First-principles data

## amorphous In-Ga-O with In:Ga = 3:1, In atom (bonded to 5 O; to 6 O without the defect; 2.50 Å from the defect) at an O vacancy (charge 0; the missing O was bonded to 2 In and 2 Ga; nearest metals Ga at 1.7 Å, In at 2.3 Å, Ga at 2.4 Å, In at 2.5 Å and Ga at 3.5 Å)
r2SCAN results
remark: such values missed their lab check, which had only other elements; a learned potential made the glass; the structure isn't a minimum in HSE06; it may ionize in a larger cell
QCC C_Q for In-115: -250 MHz
electric-field-gradient (EFG) asymmetry η: 0.61

## amorphous indium gallium zinc oxide with an atomic ratio of In:Ga:Zn = 3:2:1, In atom (bonded to 6 O; 2.39 Å from the defect) at interstitial H (charge -1; as a hydroxyl; nearest metals In at 2.4 Å, Zn at 2.4 Å, In at 2.5 Å, Ga at 2.6 Å and In at 3.1 Å)
r2SCAN results
remark: such values missed their lab check, which had only other elements; a learned potential made the glass; metals trap two of the electrons, and in HSE06 such forms are almost never as stable as charge +1
QCC C_Q for In-115: -219 MHz
electric-field-gradient (EFG) asymmetry η: 0.86

## amorphous In-Ga-O with In:Ga = 2:1, In atom (bonded to 5 O; 2.67 Å from the defect) at interstitial H (charge +1; as a hydroxyl; nearest metals Ga at 2.5 Å, In at 2.7 Å, In at 2.8 Å, Ga at 3.1 Å and In at 3.1 Å)
LAK on r2SCAN geometries results
remark: such values missed their lab check, which had only other elements; a learned potential made the glass; includes a lasting rearrangement of the glass
QCC C_Q for In-115: 253 MHz

## amorphous In-Zn oxide (In:Zn = 2:1), In atom (bonded to 6 O; 3.60 Å from the defect) at interstitial H (charge -1; as H on metal; nearest metals In at 1.8 Å, In at 1.9 Å, Zn at 2.9 Å, In at 3.0 Å and In at 3.2 Å)
HSE06 on r2SCAN geometries results
remark: such values missed their lab check, which had only other elements; a learned potential made the glass; usually not the lowest form at this charge
QCC C_Q for In-115: 115 MHz

## glassy In$_{2}$O$_{3}$, In atom (with a share of the trapped electrons; neighbours O at 2.11, 2.23, 2.23, 2.28 and 2.42 Å; nearest metal In at 3.22 Å; 1.95 Å from the defect) at an O vacancy (charge 0; the missing O was bonded to 4 In; nearest metals In at 1.8 Å, In at 1.9 Å, In at 2.2 Å, In at 2.9 Å and In at 3.5 Å)
HSE06 on r2SCAN geometries results
remark: such values missed their lab check, which had only other elements; a learned potential made the glass; it may ionize in a larger cell
QCC C_Q for In-115: 74 MHz
electric-field-gradient (EFG) asymmetry η: 0.16

## amorphous In-Ga-O with In:Ga = 1:1, In atom (bonded to 4 O; 1.82 Å from the defect) at an O vacancy with one H 3.2 Å away (charge -1; as H on metal; the missing O was bonded to 3 In and 1 Ga; the metals nearest to the vacant site are Ga at 1.7 Å, In at 1.8 Å, In at 2.5 Å, Ga at 3.6 Å and Ga at 3.7 Å)
HSE06 on r2SCAN geometries results
remark: such values missed their lab check, which had only other elements; a learned potential made the glass; metals trap two of the electrons, and in HSE06 such forms are almost never as stable as charge +1
QCC C_Q for In-115: 315 MHz

## amorphous In-Zn-O with In:Zn = 5:1, In atom (bonded to 4 O; to 5 O without the defect; 2.41 Å from the defect) at an O vacancy (charge +2; the missing O was bonded to 2 In and 2 Zn; nearest metals Zn at 2.3 Å, In at 2.4 Å, In at 2.4 Å, Zn at 2.7 Å and In at 3.8 Å)
r2SCAN results
remark: such values missed their lab check, which had only other elements; a learned potential made the glass
QCC C_Q for In-115: 163 MHz
electric-field-gradient (EFG) asymmetry η: 0.44

## amorphous In-Zn-O with In:Zn = 1:2, In atom (bonded to 6 O; 2.83 Å from the defect) at interstitial H (charge -1; as a hydroxyl; nearest metals Zn at 2.3 Å, Zn at 2.5 Å, In at 2.6 Å, In at 2.6 Å and In at 2.8 Å)
LAK on r2SCAN geometries results
remark: such values missed their lab check, which had only other elements; a learned potential made the glass; it may ionize in a larger cell; metals trap two of the electrons, and in HSE06 such forms are almost never as stable as charge +1; includes a lasting rearrangement of the glass
QCC C_Q for In-115: -190 MHz

## amorphous In-Ga-Zn oxide (In:Ga:Zn = 4:1:1), In atom (bonded to 5 O; to 6 O without the defect; 3.64 Å from the defect) at interstitial H (charge -1; as H on metal; nearest metals In at 1.8 Å, Zn at 2.0 Å, In at 2.6 Å, Ga at 3.0 Å and Ga at 3.2 Å)
LAK on r2SCAN geometries results
remark: such values missed their lab check, which had only other elements; a learned potential made the glass; usually not the lowest form at this charge
QCC C_Q for In-115: 202 MHz